Calculated properties

* InGaZnO4 in a low-density amorphous state at 5.53 g/cm³, O atom (of a hydroxyl; neighbours Zn at 2.12 Å (which has 4 O), In at 2.17 Å (5 O), In at 2.21 Å (6 O); H at 0.986 Å; 0.99 Å from the defect) at interstitial H (charge +1; as a hydroxyl; nearest metals In at 2.5 Å, Zn at 2.6 Å, In at 2.6 Å, Zn at 2.7 Å and Ga at 2.9 Å): r²SCAN (remark: such values missed their lab check; a learned potential made the glass; includes a lasting rearrangement of the glass) ¹⁷O C_Q -4.64 MHz, electric field gradient asymmetry parameter 0.38